Computed values

Formula	Space group	Method	Result
gamma′-GaSe	R-3m	r²SCAN+rVV10	√⟨u²⟩ per Cartesian component for Ga at 0 K 0.045 Å; √⟨u²⟩ per Cartesian component for Se at 0 K 0.043 Å
FeCo	Fd-3m	DFT (r2SCAN)	√⟨u²⟩ per Cartesian component for Fe at 0 K 0.038 Å; √⟨u²⟩ per Cartesian component for Co at 0 K 0.038 Å
BaGdFe2O5	#51	r²SCAN+U	√⟨u²⟩ per Cartesian component for Ba at 0 K 0.038 Å; √⟨u²⟩ per Cartesian component for Gd at 0 K 0.033 Å; √⟨u²⟩ per Cartesian component for Fe at 0 K 0.039 Å; √⟨u²⟩ per Cartesian component for O at 0 K 0.060 Å
Mg3MnO2(BO3)2	#12	r²SCAN+U	√⟨u²⟩ per Cartesian component for Mg at 0 K 0.049 Å; √⟨u²⟩ per Cartesian component for Mn at 0 K 0.034 Å; √⟨u²⟩ per Cartesian component for B at 0 K 0.050 Å; √⟨u²⟩ per Cartesian component for O at 0 K 0.052 Å
BaS3	#113	r²SCAN+rVV10	√⟨u²⟩ per Cartesian component for Ba at 0 K 0.041 Å; √⟨u²⟩ per Cartesian component for S at 0 K 0.056 Å
CaZn2	#74	DFT (r2SCAN)	√⟨u²⟩ per Cartesian component for Ca at 0 K 0.055 Å; √⟨u²⟩ per Cartesian component for Zn at 0 K 0.050 Å